First-principles data

crystal  case  functional  quartet–doublet electronic energy gap (EQ − ED) [eV]
gaseous RuO2I2⁻  doublet, anion of: diiododioxoruthenium  ωB97M-V//ωB97X-D3(BJ)  0.30